DFT results

We ran DFT-PBEsol on an adsorbed platinum cluster of 4 atoms on clean RuAl(110) (minimum-energy configuration found, non-reacted with the surface) (remark: the same calculation in r2SCAN+rVV10 missed its lab check; a larger cell may hold a lower, longer shape) and found that its energy gain per atom on clustering of isolated adatoms (positive if clustering is favorable) is 0.21 eV, its ΔE for detaching one adatom to infinite separation on the surface is 0.12 eV, its formation energy per atom with respect to bulk metal is 0.13 eV and its fragmentation energy into adsorbed clusters of 2 and 2 atoms is 0.65 eV.
When single V atom on freestanding GaSe monolayer with one Se vacancy in the top Se layer is calculated with r2SCAN+rVV10 (remark: not checked against measurements; a trap on the path costs more to leave; from below, a trap on the path costs more to leave; assumes that the spin changes freely; leaving the opening costs more), the top-to-bottom penetration barrier (Eb) from the as-landed adsorbed state is 1.68 eV and the through-sheet diffusion barrier from below, starting at the landing site is 0.72 eV.
When O interstitial near the amorphous ZrO₂/amorphous Al₂O₃ interface (at a depth of 2.7 Å in amorphous ZrO₂ from interface 1, bonded to 1 Al + 1 O for q = +2 and to 3 Al for q = -2) is calculated with HISS (remark: one site in one model; includes a wider rearrangement of the stack; the defect moves or rebonds away from this site; not converged with the cell's size; its depth differs with its charge; the same calculation in HSE06 missed its lab check), the (0/-2) charge transition level above the a-ZrO₂ VBM is 2.33 eV.
We ran hybrid DFT (HSE06) on Pt on In's site in InAlP2 (space group P-4m2) and found that its minimum Pt–P interatomic distance in charge state -2 is 2.35 Å and its displacement of Pt from the lattice site in charge state -2 is 0.03 Å.